MgZnO2(Pmc21):F_O 3.12%, 1.3×10²¹ cm⁻³, ordered alloy, periodic array of neutral dopants, site beside 2 Mg and 2 Zn, at the undoped r2SCAN lattice, site symmetry m, no spin-orbit coupling; r²SCAN (remark: the same calculation in HSE06 missed its lab check; another form is close in energy, and other methods may prefer it); a-axis optical mass m*_opt (undoped host, rigid bands, same electron concentration) 0.496 m0; rigid-band electron optical mass along [010] of the dopant-free host at the same carrier concentration 0.516 m0; c-axis electron conductivity mass of the pristine host under equivalent rigid-band n-type doping 0.505 m0